First-principles data

* Ta₂MoFe (Fm3̄m, #225): GGA-PBEsol lowest q = 0 optical phonon frequency ν_opt (minus sign if imaginary) 159.2 cm-1
* Ta₂MoPt (P4/mmm, #123): GAM mean density of states in a window of roughly ±0.2 eV centred on EF 0.838 states/eV per atom, average vF 3.844 10⁵ m/s
* Sc₃Rh₂Pt (P4/mmm, #123): LDA (remark: doubtful: the k-mesh, or the interpolation on it, may be too coarse) mean density of states in a window of roughly ±0.2 eV centred on EF 0.487 states/eV per atom
* Mg₂Zn₂STe₃ (R3m, #160): GAM ΔEf -0.40 eV/atom
* C₆H₈N₂O₂ (P2₁/c, #14), biaxial ε∥ = +2.4%, (001) plane: rVV10 (remark: doubtful) effective mass of electrons 2.70 m₀
* K₂LiP (Cmcm, #63): PET-MAD-S 1.6 (machine-learned potential) mean atomic volume 28.3 Å³ per atom
* Hf₅Sb (Cmmm, #65), at 0.5 GPa: r²SCAN calculated bandgap 0.00 eV
* tin disulfide, 2D form, ε_biax = +1% in plane: GGA-PBEsol calculated bandgap 1.55 eV
* NaCuGa₂Te₄ (I4̄2m, #121): r²SCAN crystal density 5.014 g cm⁻³, average distance from each atom to its closest neighbor 2.656 angstrom, cell parameter a 6.145 angstrom, unit cell dimension c 12.92 angstrom, average of the 4 shortest interatomic distances from the Na site 2.901 angstrom
* Ca2HgO3 (P-3m1): PBEsol+D3(BJ) ΔEf -2.43 eV/atom
* Cu₄Hf₂Se₅S (Pm, #6): PET-OMat-S (machine-learned potential) mean atomic volume 21.3 Å³ per atom
* N (Immm): vdW-DF-cx mean atomic volume 20.6 Å³ per atom